RPBE//rev-vdW-DF2 run on SiH2Cl adsorbed on the Si-terminated NbSi2(10-12) surface pre-covered by 5.2 I nm⁻², 1.53 nm² cell (remark: the same calculation in rev-vdW-DF2 missed its lab check on clean surfaces) finished: ΔEf (vs. SiH4(g), HCl(g), H2(g)) = -0.63 eV, ΔE_ads relative to the clean surface (positive = weaker adsorption) = 0.40 eV
optB88-vdW//rev-vdW-DF2 run on BHOC(CH3)(CHC(CH3)(O))/Ir(111) (remark: the same calculation in rev-vdW-DF2 missed its lab check; some starts fell apart, so it may be short-lived) finished: formation energy relative to BH3(g), H2O(g), CH4(g) and H2(g) = 1.87 eV
r²SCAN+rVV10//rev-vdW-DF2 run on atomic H adsorbed on Al-terminated θ-CuAl2(001) precovered with 5.5 Cl per nm², 1.46 nm² cell (remark: the same calculation in rev-vdW-DF2 missed its lab check on clean surfaces) finished: ΔEf (vs. H2(g)) = -0.18 eV, ΔE_ads relative to the clean surface (positive = weaker adsorption) = -0.10 eV
optB88-vdW//rev-vdW-DF2 run on Co(CH3C(CH2)CH3)(tmeda)Cl adsorbed on Al/Co-terminated CoAl(110), tmeda: tetramethylethylenediamine (remark: the same calculation in rev-vdW-DF2 missed its lab check; a bond is so stretched that an adsorbate may be little more than its pieces) finished: ΔEf (vs. Co(s), CH4(g), NH3(g), HCl(g), H2(g)) = 6.72 eV